Pt2Al3 [P-3m1], Ga substituting for Al (11-fold site), 1 in 18 by DFT-r2SCAN => substitution energy E_sub 0.7 eV
Ge3Si3N8 [P-6], O substituting for N (next to 1 Ge and 2 Si), 1 in 24 by MACE-MPA-0 (machine-learned potential) => substitution energy E_sub -1.9 eV
HfZrSi2O8 [I-4m2], Ge substituting for Si (site 1 of 2), 1 in 6 by DFT-PBEsol => substitution energy E_sub 3.7 eV
tetragonal PtS, P atom occupying a S lattice site (P_S), -1% biaxial strain in the (001) plane, 1/16 doping by DFT-PBE (remark: doubtful: it includes the strain energy of another functional's geometry) => substitution energy E_sub 0.2 eV
CoNi2Si6 [P-3m1, #164], As atom occupying a Si lattice site (As_Si) (next to 3 Co, 1 Ni and 6 Si), 1/24 substitution by DFT-PBEsol => substitution energy E_sub 1.1 eV
TiSnSe4 [P3m1], Al substituting for Sn, 1 in 4 by rVV10 => substitution energy E_sub -0.9 eV
α-Si3N4 [P31c, #159], S atom occupying a N lattice site (S_N) (site 4 of 4), 1/16 substitution by SevenNet-l3i5+D3(BJ) (machine-learned potential) => substitution energy E_sub 2.5 eV
MoP2 [P63/mmc], Nb substituting for Mo, 1 in 8 by DFT-PBEsol (remark: doubtful: it includes the strain energy of another functional's geometry) => substitution energy E_sub -0.2 eV
TiAu4 [C2/m], Mo substituting for Ti, 1 in 6 by DFT-r2SCAN (remark: doubtful: it includes the strain energy of another functional's geometry) => substitution energy E_sub 2.7 eV
MoSi3C4 [Cm, #8], P atom occupying a Si lattice site (P_Si) (site 5 of 6), 1/12 substitution by DFT-PBE => substitution energy E_sub 1.0 eV
Hg2SSe [P3m1, #156], Cl atom occupying a Se lattice site (Cl_Se) (site 2 of 3), 1/9 substitution by PET-OMat-S (machine-learned potential) => substitution energy E_sub -0.8 eV
Cd5ZnS3Se3 [P3m1, #156], Sb atom occupying a S lattice site (Sb_S) (next to 4 Cd), 1/9 substitution by DFT-r2SCAN => substitution energy E_sub 2.7 eV